Task: estimate the DFT-HSE06 result for a Ga vacancy near the interface of pseudomorphic Al0.25Ga0.75N on GaN(0001) (4.2 Å into the GaN from interface 2, the N face, (000-1), of GaN against Al0.25Ga0.75N, at a site bonded to 4 N) (remark: one site in one model; the defect moves or rebonds away from this site).
Answer: net spin polarization N↑ − N↓ in charge state +3 0.00 Bohr magnetons and closest N–N distance across the vacancy at charge +3 1.26 angstrom

Task: estimate the transition-state theory with Eckart tunneling on ωB97M-V//ωB97X-D3(BJ) result for the vapor-phase conversion of GeH3Cl and AlH3 into GeH4 and AlH2Cl by exchange of ligands (remark: not checked against measurements; overstated, as the saddle lies below the reactants).
Answer: log10 of the fraction of collisions leading to reaction at 100 °C (high-pressure limit) -3.6, log10 of the fraction of collisions leading to reaction at 200 °C (high-pressure limit) -3.6, log10 of the fraction of collisions leading to reaction at 300 °C (high-pressure limit) -3.6 and log10 of the fraction of collisions leading to reaction at 400 °C (high-pressure limit) -3.6

Q: What does r2SCAN+rVV10 give for the reaction Si-O + H2S → Si-SH + H-O of one molecule with one Si-O bond in amorphous SiOC (9 at.% C, no H, modeled as Si42C10O64) (product structure for one 1.67 Å bond taken as typical, between an attacked Si with 3 O and 1 C nearest neighbours and a leaving O with 2 Si at 131° to the bond) (remark: the glass is a bond-switching model)?
A: The r(Si_attacked–O_leaving) is 4.25 angstrom, the interatomic distance from the attacked Si center to the S of the reacting molecule is 2.07 angstrom, the internuclear distance r from the transferred H to the S of the attacking molecule is 2.42 angstrom and the d(O_leaving–H_transferred) is 0.97 angstrom.

Q: What does DFT-r2SCAN give for a complex of a Ga-on-Sb antisite defect and a Ga-on-Sb antisite defect in gallium(III) antimonide (ground-state structure at each charge state q) (remark: the pair may not be bound; not checked against measurements)?
A: The ΔV_rel (q = -3, EF = EV) is -16.9 Å^3, the trace of the relaxation volume tensor for q = -3, EF at the CBM is -84.7 Å^3, the minimum dE_f/dε over defect orientations for biaxial tensile strain in the (001) plane, q = -3, EF at the VBM is 49 meV/%, the largest (most positive) strain derivative of the formation energy among defect orientations, (001) biaxial tension, charge state -3, Fermi level at the valence band maximum is 97 meV/%, the strain sensitivity of the defect formation energy under [110] uniaxial tensile stress, signed minimum over orientations (q = -3, Fermi level at VBM) is 13 meV/% and the max ∂E_form/∂ε for [110] uniaxial stress, tension positive, maximum taken over orientations, charge state q = -3, εF = VBM is 81 meV/%.

Q: What does DFT-r2SCAN give for an In atom (bonded to 5 O; 3.39 Å from the defect) at an O vacancy holding one H (charge +1; as H on metal; the missing O was bonded to 2 In and 2 Zn; nearest metals Zn at 1.7 Å, Zn at 1.8 Å, In at 2.5 Å, In at 2.7 Å and Zn at 3.6 Å) in amorphous In-Ga-Zn-O (In:Ga:Zn = 3:1:1) (remark: not checked against measurements; a learned potential made the glass; without the cell's charged background, about 0.2 eV higher per unit of positive charge; with the core hole its sign may differ)?
A: The In 1s BE shift (initial state only) vs. mean In BE of the defect-free film is 0.09 eV and the defect-induced initial-state shift in the In 1s binding energy of the same atom is 0.08 eV.

Q: What does r2SCAN+rVV10 give for a short-circuited bottom SrRuO3(001) (SrO-terminated) / tetragonal P4mm BaTiO3(001) / top Al(001) capacitor (17 cation planes thick, ending in TiO2, cubic perovskite SrRuO3 and fcc Al strained to fit the film, abrupt single-domain model, polarized away from the top interface, reached by spontaneous reversal from the opposite polarity, at the interface that the polarization points toward) (remark: not checked against measurements; an electrode reconstructed)?
A: The interfacial Ti–O contact density (Ti in the film, O in the electrode) is 6.4 per nm², the shortest distance from a film titanium atom to an electrode oxygen atom is 1.81 angstrom, the mean contact distance d(Ti_film–O_electrode) is 1.81 angstrom, the interfacial O–Sr contact density (O in the film, Sr in the electrode) is 25.4 per nm², the shortest distance from a film oxygen atom to an electrode strontium atom is 2.86 angstrom and the mean contact distance d(O_film–Sr_electrode) is 2.86 angstrom.

Task: estimate the DFT-HSE06 result for a complex of a vacant O site and a B substitutional on Mg in magnesium monoxide (charge +2, spin 1/2, about Cs symmetry, nucleus: Mg with 5 O at 2.03 to 2.21 Å, 3.05 Å from the atom with the most spin, mean of 2 alike) (remark: the isotropic part lacks core polarization).
Answer: smallest-magnitude principal value of the ²⁵Mg hyperfine tensor -15.9 MHz, magnesium-25 hyperfine interaction along the principal axis of second-strongest coupling -15.9 MHz and magnesium-25 hyperfine interaction along the principal axis of strongest coupling -20.9 MHz

Task: estimate the DFT-PBEsol result for the [11-2]-oriented open step edge on the (111) face of nickel disilicide (CaF2 structure, single-trilayer step on unreconstructed (375) vicinal, complete Si/Ni/Si terraces of width 9.5 Å, minimum-energy PBEsol edge termination at the center of the chemical potential window, 5-coordinate Si as its least coordinated site, 1 additional Si per edge repeat compared with bulk plus terraces) (remark: such dipoles came out smaller than the few measured ones).
Answer: step dipole moment per repeat unit (positive when it reduces the work function) -0.279 D